{"compound": "Mg2Sc3Hf", "space_group": "P4/mmm", "method": "GGA-PBEsol", "elastic constant C33 [GPa]": 75.67, "elastic constant C44 [GPa]": 56.65, "longitudinal speed of sound in a polycrystal [km/s]": 4.877, "transverse speed of sound in a polycrystal [km/s]": 2.830, "elastic Debye temperature [K]": 330.3}
{"compound": "Zr2PbO2", "space_group": "I4/mmm", "method": "GGA-PBEsol", "elastic constant C33 [GPa]": 205.8, "elastic constant C44 [GPa]": 62.91, "Poisson's ratio (Hill average)": 0.348}
{"compound": "RaPbTeO6", "space_group": "P312", "method": "GGA-PBEsol", "elastic constant C33 [GPa]": 88.89, "elastic constant C44 [GPa]": 30.72, "Poisson's ratio (Hill average)": 0.322, "longitudinal speed of sound in a polycrystal [km/s]": 4.149, "transverse speed of sound in a polycrystal [km/s]": 2.127, "elastic Debye temperature [K]": 274.9}
{"compound": "LaPdGa", "space_group": "P-6m2", "method": "GGA-PBEsol", "elastic constant C33 [GPa]": 70.95, "elastic constant C44 [GPa]": 22.88, "Poisson's ratio (Hill average)": 0.409}